Within rev-vdW-DF2, an ordered monolayer of the phosphonic acid C2H7O3P (R-PO(OH)2 → RPO3H* + ½ H2, R = ethyl) on clean Ta(110) single-crystal surface (molecules packed at 5.21 per nm², 2 to a cell) is found to have an average number of bonds to the surface of 3 per molecule and a bond length ⟨r(O_mol–Ta_surf)⟩ of 2.27 Å.
Within rev-vdW-DF2, an ordered monolayer of the phosphonic acid C7H9O3P (R-PO(OH)2 → RPO3H* + H*, R = benzyl, H* on a surface anion) on clean (10-10) facet of AlN (molecules packed at 2.59 per nm², 2 to a cell) (remark: protons moved, so the layer isn't quite the equation's product) is found to have an average number of bonds to the surface of 2 per molecule and a bond length ⟨r(O_mol–Al_surf)⟩ of 1.78 Å.
An ordered monolayer of the phosphonic acid C12H11O3P (R-PO(OH)2 → RPO3H* + ½ H2, R = biphenyl-4-yl) on clean Rh(111) single-crystal surface (molecules packed at 4.6 per nm², 2 to a cell) was studied in rev-vdW-DF2, where its average number of bonds to the surface equals 2 per molecule and its bond length ⟨r(O_mol–Rh_surf)⟩ equals 2.13 Å.